Computed values

Si on Hf's site in a stack of monoclinic HfO2(010) between TiN(001) electrodes with 3.7 more O per nm², 3.6 Å from the electrode's outer plane at interface 1, in the monoclinic HfO2, at a site bonded to 6 O, 9.4×10¹³ per cm² by PBEsol (remark: one site in one model; includes a wider rearrangement of the stack; not checked against measurements) → formation energy at the electrode Fermi level, referenced to Si and hcp Hf 2.52 eV